| Crystal | Symmetry | System | Functional | Remark | Surface formation energy [J/m²] |
|---|---|---|---|---|---|
| MoIr2 (001) surface | I41/amd | d_slab = 11.5 Å | DFT-HSE06 | doubtful: it includes the strain energy of another functional's geometry | 3.71 |
| IrB3 (11-20) surface | P-6m2 | d_slab = 4.4 Å | PET-OMAD-S (machine-learned potential) | - | 2.30 |
| Ti5Mo (001) surface | P-1 | d_slab = 19.8 Å | MACE-MPA-0 (machine-learned potential) | - | 1.71 |
| Ta2WAl (110) surface | P4/mmm | d_slab = 4.7 Å | DFT-HSE06 | doubtful: it includes the strain energy of another functional's geometry | 2.36 |
| Ti3MoC3N (11-20) surface | R3m | d_slab = 6.0 Å | DFT-r2SCAN | - | 3.20 |
| PdAuIn2 | P4/mmm | (110) surface, 7.0 Å film | BEEF-vdW | doubtful: it includes the strain energy of another functional's geometry | 0.42 |
| MnPtF6 (10-10) surface | R-3 | d_slab = 7.6 Å | DFT-PBEsol | not the ground state | 0.51 |
| Rh4Pt5Zn (101) surface | P4/mmm | d_slab = 8.1 Å | DFT-PBEsol | - | 2.39 |